Calculated properties

- CCHCCHCH(C)O* + O* → CCHCCCH(C)O* + OH* on Ru(10-15): harmonic transition-state theory on optB88-vdW//rev-vdW-DF2 (remark: the same calculation in rev-vdW-DF2 missed its lab check on barriers) log10 of the forward rate constant in s⁻¹ (200 °C, per site at unit coverages) -4.8, log10 of the forward rate constant in s⁻¹ (300 °C, per site at unit coverages) -1.6, log10 of the forward rate constant in s⁻¹ (400 °C, per site at unit coverages) 0.8, log10 of the backward rate constant in s⁻¹ (300 °C, per site at unit coverages) 2.7
- the reaction Mo(PF)F2* → MoF2* + PF* on Mo(110): harmonic transition-state theory on RPBE//rev-vdW-DF2 log10 of the forward rate constant in s⁻¹ (200 °C) 8.1, log10 of the forward rate constant in s⁻¹ (300 °C) 8.9, log10 of the forward rate constant in s⁻¹ (400 °C) 9.4, log10 of the backward rate constant in s⁻¹ (300 °C, per site at unit coverages) 7.3
- bond-scission step CH3C(O)2CHC(CH3)O(a) → acac(a) + O(a) on the Ir(111) slab, acac: acetylacetonate: harmonic transition-state theory on r2SCAN+rVV10//rev-vdW-DF2 (remark: the same calculation in rev-vdW-DF2 missed its lab check on barriers) log10 of the forward rate constant in s⁻¹ (200 °C) 4.1, log10 of the forward rate constant in s⁻¹ (300 °C) 5.6, log10 of the forward rate constant in s⁻¹ (400 °C) 6.7, log10 of the backward rate constant in s⁻¹ (300 °C, per site at unit coverages) 3.7
- reaction Al(acac)(CH3)* → Al(CH3)* + acac* on Rh(211), acac: acetylacetonate: harmonic transition-state theory on r2SCAN+rVV10//rev-vdW-DF2 (remark: the same calculation in rev-vdW-DF2 missed its lab check on barriers; DFT didn't follow the whole path; the slab's lower magnetic state isn't used) log10 of the forward rate constant in s⁻¹ (200 °C) -0.5, log10 of the forward rate constant in s⁻¹ (300 °C) 2.1, log10 of the forward rate constant in s⁻¹ (400 °C) 3.9, log10 of the backward rate constant in s⁻¹ (300 °C, per site at unit coverages) 4.8